| Crystal | Space group | Case | Method | Remark | Result | experiment |
|---|---|---|---|---|---|---|
| VTiN | #156 | neutral vacant Ti site, 27-atom cell | HISS | - | DOS near EF (about ±0.4 eV) 0.220 states/eV per atom | - |
| Ti5CN4 | #139 | - | PET-OMAD-S (machine-learned potential) | - | ΔHf -1.8 eV/atom | - |
| CuPbAsF | #129 | - | HSE | - | cell volume per atom 18 A^3/atom | - |
| Rh5VTi6 | #65 | (010) surface plane, 12.9 Å film | r²SCAN | - | work function Φ 4.4 eV | - |
| LaSb5O12 | R-3m | Sc substituting for La, 1 in 4 | GGA-PBEsol | - | energy of substitution 2.4 eV | - |
| Au2V3 | #139 | (110) surface plane, 4.3 Å film | HSE | - | DOS near EF (about ±0.2 eV) 0.579 states/eV per atom | - |
| BaIrPdO6 | P312 | (11-20) surface, 10.5 Å film | r²SCAN | - | calculated band gap 0.0 eV | - |
| K2Ti2O5 | C2/m | - | GGA-PBEsol | - | ΔHf -2.7 eV/atom | - |
| NbInO3 | #148 | freestanding sheet, 1 layer | r²SCAN+rVV10 | - | cleaving energy 0.3 J/m^2 | - |
| CoSc4Sb | #15 | neutral vacant Sc site (12-fold site), 24-atom cell, from the pure elements | HSE | doubtful: it includes the strain energy of another functional's geometry | energy of formation 2.1 eV | - |
| SiC | #38 | (010) surface plane, 15.7 Å film | Tersoff (force field) | doubtful: the reference from which the result counts may be unsound | surface energy per unit area 0.5 J/m^2 | SiC (hexagonal, P63mc): mean surface energy = 3 J/m² |
| ordered Mg0.375Cd0.125Zn0.5S | #156 | neutral vacant Mg site (site 2 of 3), 64-atom cell | GGA-PBEsol | doubtful: the cell isn't fully relaxed | calculated largest Eg near the Fermi energy 1.639 eV; calculated HOMO-LUMO energy gap ΔEHL 0.000 eV | - |
| Sn3Si6C | #44 | (100) surface plane, 7.8 Å film | DFT-LDA | - | work function Φ 4.7 eV | - |
| ordered Hg0.5Zn0.5S | - | thin (100)-oriented layer, about 10 Å thick (on the ordered crystal's own axes) | DFT-LDA | - | ionization energy 6.0 eV | - |
| seligmannite PbCuAsS3 | - | Cl incorporated on the S sublattice (site 3 of 4), 1 in 12 | r²SCAN0 | - | calculated largest Eg near the Fermi energy 2.134 eV; calculated HOMO-LUMO energy gap ΔEHL 2.134 eV; total spin magnetic moment of the cell 1 Bohr magnetons; maximum site-projected spin moment 0.373 Bohr magnetons | undoped PbCuAsS3 (orthorhombic, Pmn21): band gap = 1.31 eV |
| TiCuGe | #62 | (010) surface plane, 7.6 Å film | r²SCAN | - | DOS near EF (about ±0.2 eV) 0.748 states/eV per atom | - |